Task: estimate the Boltzmann transport at a constant relaxation time (r2SCAN's bands fitted to HSE06's, with spin-orbit coupling) result for ZrMoTe2S2 [P-3m1] (temperature: 300, bands: hse06, doping: 20).
Answer: p-type Seebeck coefficient S (CRTA, p = 10²⁰ cm⁻³, T = 300 K) 1 μV/K, conductivity effective mass at a hole concentration of 10²⁰ cm⁻³ and 300 K 1.64 mₑ and p-type Fermi surface complexity factor Nv*K* at 10²⁰ cm⁻³ and 300 K 0.7

Q: What does Boltzmann transport at a constant relaxation time (r2SCAN's bands fitted to HSE06's, with spin-orbit coupling) give for La₂BiO₂ [Cmce] (temperature: 300, bands: hse06, doping: 20)?
A: The p-type Seebeck coefficient S (CRTA, p = 10²⁰ cm⁻³, T = 300 K) is 169 μV/K, the conductivity effective mass at a hole concentration of 10²⁰ cm⁻³ and 300 K is 0.21 mₑ, the p-type Fermi surface complexity factor Nv*K* at 10²⁰ cm⁻³ and 300 K is 21.1, the power factor S²σ at optimal hole doping at room temperature for a relaxation time of 10 fs is 39.2 μW/(cm K²), the p-type PF_max (best axis, 300 K, τ = 10 fs) is 66.5 μW/(cm K²) and the best-to-worst-axis S²σ ratio at room temperature, at the hole concentration that maximizes the best-axis S²σ is 246.8.